At the RPBE ΔSCF on r2SCAN+rVV10 geometries level, an N atom (bonded to N) of intact adsorbed N2 on adsorbate-free (111) surface of CoSi2 with Si/Co/Si as its top three atomic layers (surface concentration Γ = 0.91 nm⁻²) (remark: not checked against measurements) shows a N 1s core-level shift vs. N-bonded N in gaseous N2 (adsorbate-free surface work function added to the binding energy) of -5.95 eV.

According to r2SCAN ΔSCF, the Y(Al) defect in 2H-AlN (charge 0, atom: N with 3 Al at 1.85 to 1.86 Å and 1 Y at 2.16 Å, 2.2 Å from the defect) (remark: such values missed their lab check) has a N 1s core-level binding energy shift from the defect-free crystal of -0.59 eV, an initial-state contribution to the N 1s core-level shift relative to the perfect crystal of -0.49 eV and a core-hole screening component of the nitrogen 1s XPS chemical shift vs. the defect-free crystal of -0.10 eV.

At the HSE06 ΔSCF on r2SCAN geometries level, the N(i) defect in baddeleyite-type HfO2 (charge -1, on the O site with 3 Hf at 2.04 to 2.14 Å, atom: N with 1 O at 1.51 Å and 3 Hf at 2.09 to 2.15 Å, part of the defect) (remark: such values missed their lab check) shows a N 1s XPS chemical shift vs. N on the O site (q = -1) of 2.06 eV.

At the r2SCAN ΔSCF level, the N(C)–Cl(C) center in 4H-SiC (4H polytype, charge +2, on the C site with 4 Si at 1.88 to 1.90 Å, atom: N with 3 Si at 1.75 to 1.78 Å, part of the defect) (remark: such values missed their lab check) shows a N 1s XPS chemical shift vs. N on the C site (q = +1) of -1.43 eV, a N 1s BE shift due to initial-state effects, relative to the N-on-C defect at q = +1 of -1.42 eV and a final-state relaxation contribution to the N 1s BE shift (reference: N on the C sublattice at charge +1) of -0.01 eV.